the reaction CNH2* → CNH* + H* on Al/Cu-terminated θ-CuAl2(101) by r²SCAN+rVV10//rev-vdW-DF2 (remark: not checked against measurements) → reaction energy for separately adsorbed reactants and products -0.17 eV
amorphous In-Ga-Zn oxide (In:Ga:Zn = 10:1:1), O atom (of those within 4 Å) whose 1s level changes most at an O vacancy (charge +2) by r²SCAN with half a core hole (remark: such values missed their lab check; a learned potential made the glass; some sites aren't minima in HSE06; some sites include a lasting rearrangement of the glass) → shift of the intensity-weighted mean energy of the oxygen K-edge absorption from the same atom's defect-free value, averaged across the 8 sites where the absorber is bound to 3 In and 1 Zn -0.37 eV, O K-edge XANES centre-of-gravity shift relative to the defect-free host at the same atom, averaged over the 10 sites coordinated by 4 In -0.14 eV
amorphous In-Zn mixed oxide with a molar In-to-Zn ratio of 1:3, O atom (bonded to 1 In and 3 Zn at 1.98 to 2.28 Å), defect-free, quenched sample 6 by r²SCAN with semicore states (remark: such values missed their lab check; a learned potential made the glass) → C_Q (e²qQ/h) of ¹⁷O 2.25 MHz
a single Au adatom on Al(111) under 1.5% of biaxial tension by r²SCAN+rVV10 → shortest adatom–Al bond length at the global-minimum site 2.48 angstrom, z_ad − z_top(clean) at the lowest-energy site 1.75 angstrom, Bader charge q in the most favorable site -1.46 e, absolute Hirshfeld spin moment of the adatom at its most stable site 0.00 Bohr magnetons, energy in the hcp hollow less that in the fcc hollow 0.049 eV
pristine (-111) facet of m-HfO2, C atom (in C11H10Co2O5; bonded to O and Co, and to Hf of the surface) of the adsorbed product of the step CCTBA → CO* + C11H10Co2O5* (CCTBA dissociates at its Co-C bond), coverage 0.76 per nm² by r²SCAN on r²SCAN+rVV10 geometries (remark: the product may have lower forms) → net Bader charge of the carbon atom in the ground state 0.87 e
N2O adsorbed on Ru(0001) precovered with 2.5 acac per nm², 1.59 nm² cell, acac: acetylacetonate by rev-vdW-DF2 → net Bader charge of the adsorbate -1.33 e, adsorption-induced work function change -0.12 eV, highest harmonic wavenumber of the adsorbate 935 cm^-1
bare W(110), band of the antisymmetric Mo-Cl stretch of Cl bonded to Mo and W (one mode per cell) at the reacting site after the step MoCl5 → MoCl4* + Cl*, 1.1 nm² cell by r²SCAN+rVV10 (remark: the product may have lower forms) → average length of the bonds undergoing the stretching vibration 2.439 angstrom, Cartesian force constant of the bonded pair projected onto the bond axis 6.1 eV/Å²
Ru-on-Co substitutional defect at the Σ9 (221)/[1-10] symmetric tilt GB in CoSi2 (fluorite structure), one solute atom per 1.27 nm² by GGA-PBEsol (remark: not checked against measurements; the fracture surfaces are metastable) → change in Griffith work of interfacial separation per solute atom (Rice-Wang, negative if embrittling), solute at the energetically preferred site on either fracture surface -0.24 eV
uncoated rutile-phase TiO2(110), ordered monolayer of C6H6O (R-OH → RO* + H*, R = phenyl, H* on a surface anion) by optB88-vdW on rev-vdW-DF2 geometries (remark: not checked against measurements; sensitive to the slab's thickness; a small difference, which magnifies errors; at one density or more, not every molecule is bonded to the surface; at one density or more, protons moved, so the layer isn't quite the equation's product) → reaction energy per additional molecule as coverage goes from 3.49 to 5.23 nm⁻² (negative if favourable) -0.6 eV
GaF3(01-12) surface at a six-coordinate site, reaction Ga(C2H5)* + F* + C2H6(g) → Ga(C2H5)2* + HF(g) at a top Ga atom (originally bonded to 6 F), 2.01 nm² cell by ωB97M-V//r²SCAN+rVV10 (remark: not checked against measurements; a state may be metastable) → ΔE of ligand uptake 2.62 eV
La-doped, O-deficient tetragonal HfO2 (P42/nmc) with La on 6.25% of cation sites and compensating vacancies on 1.56% of O sites, clamped to the polar phase's (001) plane at 0% biaxial strain, in its own lowest orientation, one quasi-random Hf30La2O63 cell by GGA-PBEsol (remark: the same calculation in r2SCAN+rVV10 missed its lab check; the tetragonal cell is distorted, and is tetragonal only on average) → relative energy with respect to the ferroelectric Pca2_1 film 48.5 meV per formula unit
reaction SiH4* → SiH3* + H* on Ir(211) precovered with 1.6 hfac per nm², 1.82 nm² cell, hfac: hexafluoroacetylacetonate by r²SCAN+rVV10//rev-vdW-DF2 (remark: the same calculation in rev-vdW-DF2 missed its lab check on clean surfaces' barriers; it may split as it lands; the saddle is mainly another motion than the bond's breaking; a reactant or product has no intact minimum) → activation energy (E_a) relative to the adsorbed reactant state 0.07 eV